Simulation summary

Formula, System, Theory, "μ⊥(products adsorbed) − μ⊥(initial surface) per cell, positive toward the vacuum [e Å]"
α-cristobalite SiO2(101) surface with 4.9 single silanols/nm², "etch step (*O)3SiF + HF(g) → (*O)2SiF2 + *OH (HF breaking the Si-O back bond; biaxially strained by +4%), A_cell = 1.76 nm²", r2SCAN+rVV10, 0.04